Computed values

DD-PBE0 on HSE06 geometries run on carbon (Fd-3m, No. 227), Be_C–V_C complex, charge q = -2, electron spin 1, symmetry ≈ C_3v (remark: such values missed their lab check; not corrected for spin contamination) finished: spin-spin dipolar zero-field splitting parameter D = 2803 MHz, absolute value of the rhombic ZFS parameter E (spin-spin part) = 0.00 MHz